Computed values

We ran rev-vdW-DF2 on WCl6 on the Si-precovered (14.5 atoms nm⁻²), Si-terminated tetragonal WSi2(112) surface (surface cell area 1.24 nm²) (remark: this method missed its lab check on clean surfaces; the layer rearranges into a lower form than its reference; an adsorbed state may be short-lived; the search may have missed a lower arrangement of the layer) and found that its E_ads (negative if bound) is -2.20 eV and its adsorption energy relative to that on the clean surface (positive = destabilized) is 0.06 eV.
When a Ga atom (bonded to 4 O; 3.53 Å from the defect) at interstitial H (charge +1; as a hydroxyl; nearest metals Ga at 2.3 Å, Ga at 2.5 Å, Ga at 2.6 Å, Ga at 2.7 Å and Ga at 2.9 Å) in amorphous In-Ga oxide (In:Ga = 1:5) is calculated with r2SCAN (remark: such values missed their lab check; a learned potential made the glass; the sign means little, as η is near 1), the gallium-71 quadrupolar coupling C_Q is 11.9 MHz and the asymmetry ηQ of the quadrupole coupling tensor is 0.91.
When the band of the bend of OH bonded to three Hf (the higher in wavenumber of 2 such; one mode per cell) at the reacting site before the step O-H* + O-HfCl3* → (O)2HfCl2* + HCl (earlier: HfCl4 binds at O-H and loses Cl as HCl; one surface proton had also moved) on hydroxylated m-HfO2(001) with 7.6 bridging OH/nm² (cell area 1.1 nm²) is calculated with r2SCAN+rVV10 (remark: not checked against measurements), the out-of-plane IR intensity per cell is 78 km/mol.
We ran r2SCAN on an O atom (bonded to 3 In and 1 Zn; 3.40 Å from the defect) at an O vacancy with one H 3.5 Å away (charge -1; as H on metal; the missing O was bonded to 2 In and 1 Ga; the metals nearest to the vacant site are In at 1.7 Å, In at 1.8 Å, In at 2.1 Å, In at 3.0 Å and In at 3.6 Å) in amorphous InGaZnO_x (In/Ga/Zn molar ratio 4/1/1) (remark: such values missed their lab check; a learned potential made the glass; it may ionize in a larger cell; metals trap two of the electrons, and in HSE06 such forms are almost never as stable as charge +1) and found that its ¹⁷O QCC (C_Q) is 1.16 MHz and its asymmetry ηQ of the quadrupole coupling tensor is 0.48.
We ran HISS on an O vacancy with added F near the interface of SiO2 on the polar faces of 4H-SiC (model 3) (0.8 Å into the a-SiO2 from interface 1, (0001) Si face of 4H-SiC in contact with SiO2) (remark: one site in one model; the passivant doesn't stay bonded at the defect; its depth differs with its charge; the same calculation in HSE06 missed its lab check) and found that its position of the +1/0 charge transition level relative to the valence-band maximum of 4H-SiC is 1.57 eV.
We ran r2SCAN on an extra K atom in amorphous W2C (relaxed from the largest voids, mean over sites) (remark: this method missed its lab check; a learned potential made the glass; other atoms move most in some hops; single hops understate the barrier to diffusion) and found that its single-hop diffusion barrier, easiest hop is 2.97 eV.
When a Zn atom (bonded to 4 O at 1.89 to 2.41 Å) in amorphous Ga-Zn oxide (Ga:Zn = 2:1) (defect-free, quenched sample 7) is calculated with LAK on r2SCAN geometries (remark: such values missed their lab check; a learned potential made the glass), the ⁶⁷Zn NQCC (C_Q) is 35.5 MHz.
We ran LDA on PBEsol geometries on V lattice sites left vacant at random in V3Si (Pm-3n, no. 223) (defect site fraction 6.2/100 overall, 8% on V sites, spin-polarized with FM initial guess) and found that its density of states at the Fermi level is 1.1 states/(eV atom).
We ran r2SCAN molecular dynamics on one impact of a neutral 25 eV Ar atom on α-cristobalite SiO2(101) with 4.9 single silanols per nm², after adding 2.5 HF per nm² (incident along the normal, on a line that passes 1.30 Å from O 1.1 Å below the top and 0.26 Å from Si 2.1 Å below the top, slab at 0 K, depths below the host's highest atom, negative above it) (remark: one trajectory, not a mean) and found that its depth z of the projectile 38.7 fs into the simulation is 0.37 Å, its depth z of the projectile 44.7 fs into the simulation is 0.69 Å, its depth z of the projectile 80.7 fs into the simulation is 0.22 Å, its depth z of the projectile 101.7 fs into the simulation is -0.31 Å, its depth z of the projectile 121.2 fs into the simulation is -0.85 Å and its depth z of the projectile 160.2 fs into the simulation is -1.94 Å.
When BH2Cl on Rh(100) is calculated with RPBE//rev-vdW-DF2 (remark: the same calculation in rev-vdW-DF2 missed its lab check; some starts fell apart, so it may be short-lived), the E_ads (negative if bound) is -1.29 eV and the ΔE_form with BH3, HCl and H2 gases as the energy reference is -2.17 eV.
When the etch step *Sn + *OH + HF(g) → *Sn-F + H2O(g) (HF turning OH into H2O) on hydroxylated rutile SnO2(110), with 4.7 terminal OH and 4.7 bridging OH per nm² (1.29 nm² surface cell) is calculated with r2SCAN+rVV10 (remark: sensitive to the slab's thickness), the outward surface dipole change per cell from before to after the step, with any gas-phase product removed is -0.13 e Å.
We ran TASK on hydrogen interstitial near the interface between orthorhombic HfO2(100) and amorphous SiO2 (6.4 Å deep in the amorphous SiO2 measured from interface #1, number of bonds: 1 to O for charge +1 e, 1 to Si for charge -1 e) (remark: one site in one model; a metastable level in HSE06; the H stays a proton, with its electrons on the stack's own atoms; the same calculation in HSE06 missed its lab check) and found that its (+1/0) charge transition level above the VBM of orthorhombic HfO2 is 3.81 eV.